DFT results

Within r2SCAN with HSE06 band edges, Mg replacing In (Mg_In) in GaIn2Cu3Se6 (C2, #5) (2a site (0, 0.5, 0), most favorable growth conditions for the defect) is found to have a formation energy with Fermi level at valence band top (charge 0) of 0.68 eV and a formation energy with Fermi level at valence band top (charge -1) of 0.72 eV.
Within r2SCAN with HSE06 band edges, a vacancy on the O sublattice (V_O) in Y2BaK7B15O30 (R32, #155) (Wyckoff position 18f (0.01, 0.82, 0.08), at the chemical potential limit most favorable to the defect) (remark: further charges may be stable) is found to have a formation energy with Fermi level at valence band top (charge +2) of -4.63 eV, a formation energy with Fermi level at valence band top (charge +1) of -1.32 eV and a formation energy with Fermi level at valence band top (charge 0) of 1.34 eV.